Calculated properties

Within WC, Zn3Al3Ga2 in R-3m (remark: doubtful: the cell and its end members may not have kept one structure) is found to have a mixing energy relative to Zn₃Ga₅ and Zn₃Al₅ in the R3̄m structure of 6.159 meV atom⁻¹.